* tetragonal lead hafnate in P4mm: DFT (LDA) E<sub>f</sub> -2.95 eV atom⁻¹
* layered LiCoO2 in R-3m: DFT-PBEsol electron effective mass 1.52 mₑ
* hexagonal VZr<sub>2</sub>N<sub>3</sub> in P-6m2, on the lattice of Nb2VN3: DFT-PBE calculated VBM–CBM gap 0.00 eV
* orthorhombic ordered Mg<sub>0.5</sub>Zn<sub>0.5</sub>O in Pmc2<sub>1</sub>, -2% uniaxial strain along [100]: DFT-PBEsol longest O–neighbour distance in the first coordination sphere 1.980 Å, average transverse strain 0.722 %
* SnPbTe2, sheet: DFT-PBEsol calculated direct band gap 0.777 eV
* trigonal MgSiNSb in P3m1, -1% uniaxial strain along [0001]: GW (G₀W₀@PBE) calculated VBM–CBM gap 0.87 eV
* tetragonal ordered SrHf<sub>0.5</sub>Ti<sub>0.5</sub>O<sub>3</sub> in P4/mmm, at 4 GPa: PET-MAD-S 1.6 (machine-learned potential) V/N 12.6 Å3/atom
* Sn2LaNbO6 in C2/m: DFT-PBE average distance from the Sn site to its 5 nearest neighbors 2.489 Å
* AuAg9In2 in Cmmm: PET-OMAD-S (machine-learned potential) V/N 17.3 Å3/atom
* cubic ZnFe<sub>3</sub> in Pm-3m: DFT-PBEsol lowest optical phonon frequency at Γ (imaginary shown as negative) 204.1 cm⁻¹
* orthorhombic InBAsSb in Pmm2, +1% biaxial strain in the (001) plane: PBE+D3 calculated VBM–CBM gap 0.00 eV
* cubic zirconium(IV) nitride in I-43d: PET-MAD-S 1.6+D3(BJ) (machine-learned potential) V/N 15.4 Å3/atom
* CuAu-I-type GaSb<sub>0.5</sub>As<sub>0.5</sub>, -1.6% biaxial strain in the (100) plane: PET-OMat-S (machine-learned potential) (remark: without LO-TO splitting) top zone-centre optical mode 240 cm⁻¹
* orthorhombic ordered Zr<sub>2</sub>Ta<sub>0.5</sub>Nb<sub>0.5</sub>MoN<sub>4</sub> in Fmm2, +1% biaxial strain in the (001) plane: DFT-PBE N(E) within ~0.4 eV of E<sub>F</sub> 0.345 states/eV per atom
* MoReS4 in P-6m2: DFT (LDA) N(E) within ~0.2 eV of E<sub>F</sub> 0.609 states/eV per atom, maximum local spin moment 0.000 μB
* CoBiSbTe4, sheet: MS2 magnetization M 0.15 μB per atom